Computed values

With r2SCAN+rVV10, we obtain for the etch step H(g) → H (on its neighbour Si), with the surface's Si-Si parted (the first reaction of H• near the Si-Si back bond of (*Si)2(*SiH)SiH) on Si(100) 2×1 with both atoms of every dimer bearing one H (1.18 nm² surface cell) (remark: this method missed its lab check on barriers; another bond may react more easily; no saddle was found; semilocal DFT tends to lower or remove radicals' barriers) an E_a from the initial state of the path of 0.00 eV.

Calculations on the etch step (*O)2Si(CH3)2 + HF(g) + H2O(g) → (*O)SiF(CH3)2 + *OH + H2O(g) (HF breaking the Si-O back bond, with H2O as the proton's relay) on amorphous SiO2 with 4.1 Si-CH3 per nm² (at the Si that starts bonded to O at 1.64, O at 1.65, C at 1.84 and C at 1.85 Å, whose 1.65 Å bond breaks, 1.45 nm² cell) with HSE06-D3(BJ)//r2SCAN+rVV10 (remark: r2SCAN+rVV10 missed its lab check on barriers; a lower adsorbed state, with the proton already passed, may exist; may include the release of crowding strain; one patch of a glass that a learned potential made; one site of one small amorphous model) yield a ΔE‡ relative to the adsorbed reactants of 1.43 eV.